First-principles data

Crystal; Symmetry; Case; Functional; Remark; Result; experiment
CdTiO3; Pmc21; In substituting for Ti, 1 in 8; r²SCAN; -; "lattice constant a 7.748 angstrom; unit-cell edge length b 5.333 angstrom; unit-cell edge length c 5.469 angstrom; doped-site bond distance d_avg, averaged over the 6 nearest neighbours 2.129 angstrom; relative variation of the volume per atom 2.518 %"; -
Rh7Ge; Pmm2; -; r²SCAN; -; "lattice constant a 4.376 angstrom; unit-cell edge length b 5.424 angstrom; unit-cell edge length c 4.666 angstrom; ρ 11.89 g/cc; mean nearest-neighbour distance 2.670 angstrom; mean interatomic distance between germanium and its 12 nearest neighbouring atoms 2.702 angstrom"; -
tetragonal WO3; P4/ncc; Al substituting for W, 1 in 8; r²SCAN; -; "lattice constant a 5.258 angstrom; unit-cell edge length c 7.882 angstrom; doped-site bond distance d_avg, averaged over the 5 nearest neighbours 1.866 angstrom; relative variation of the volume per atom 0.624 %"; -
Hg2S4SeZn3; #119; -; HSE; -; "lattice constant a 3.997 angstrom; unit-cell edge length c 28.60 angstrom; ρ 5.846 g/cc; mean nearest-neighbour distance 2.416 angstrom; shortest interatomic distance 2.370 angstrom"; -
CsCl-type CoTi; -; point defect In_Ti, 1 of 16 replaced; r²SCAN; -; "lattice constant a 2.996 angstrom; doped-site bond distance d_avg, averaged over the 8 nearest neighbours 2.678 angstrom; relative variation of the volume per atom 0.735 %"; -
BaTa2As2O11; R-3m; Nb substituting for Ta, 25% Nb; HSE; -; "lattice constant a 5.451 angstrom; unit-cell edge length c 29.14 angstrom; doped-site bond distance d_avg, averaged over the 6 nearest neighbours 1.964 angstrom; relative variation of the volume per atom -0.096 %"; -
NbRu2Zr; #123; point defect Hf_Zr, 1 of 8 replaced; r²SCAN; -; "lattice constant a 3.191 angstrom; unit-cell edge length c 6.466 angstrom; doped-site bond distance d_avg, averaged over the 8 nearest neighbours 2.788 angstrom; relative variation of the volume per atom -0.171 %"; -
MgW2O6; Pmn21; -; r²SCAN; -; "lattice constant a 7.453 angstrom; unit-cell edge length b 5.384 angstrom; unit-cell edge length c 5.151 angstrom"; -
H2FePO5; C2/c; -; HSE; not the ground state; "lattice constant a 6.655 angstrom; unit-cell edge length b 7.841 angstrom; unit-cell edge length c 7.441 angstrom"; -
Ga-III; I4/mmm; -; r²SCAN; -; "lattice constant a 2.832 angstrom; unit-cell edge length c 4.456 angstrom; ρ 6.478 g/cc; mean nearest-neighbour distance 2.832 angstrom; mean interatomic distance between gallium and its 12 nearest neighbouring atoms 2.941 angstrom"; Ga (face-centred orthorhombic, Cmce): density = 5.91 g/cm³ (293 K)
TiCu2Al; Fm-3m; Re substituting for Cu, 6.25% Re; r²SCAN; -; "lattice constant a 5.998 angstrom; doped-site bond distance d_avg, averaged over the 8 nearest neighbours 2.619 angstrom; relative variation of the volume per atom 0.881 %"; -
trigonal KLiO4S; -; -; HSE; -; "lattice constant a 5.156 angstrom; unit-cell edge length c 8.728 angstrom"; -
Sr2Mn2OSe2F2; I4/mmm; P substituting for Se, 1 in 8; r²SCAN; -; "lattice constant a 4.108 angstrom; unit-cell edge length c 18.95 angstrom; doped-site bond distance d_avg, averaged over the 4 nearest neighbours 2.551 angstrom; relative variation of the volume per atom -1.102 %"; -
CaGa4; P-1; -; r²SCAN; -; "lattice constant a 4.323 angstrom; unit-cell edge length b 4.323 angstrom; unit-cell edge length c 6.070 angstrom"; -
BiPd6Sc; #123; -; r²SCAN; -; "lattice constant a 5.717 angstrom; unit-cell edge length c 4.037 angstrom; ρ 11.23 g/cc; mean nearest-neighbour distance 2.804 angstrom; mean interatomic distance between bismuth and its 12 nearest neighbouring atoms 2.889 angstrom"; -
Au2RhY; #123; point defect Hf_Y, 1 of 8 replaced; r²SCAN; -; "lattice constant a 4.086 angstrom; unit-cell edge length c 4.309 angstrom; doped-site bond distance d_avg, averaged over the 12 nearest neighbours 2.885 angstrom; relative variation of the volume per atom -0.710 %"; -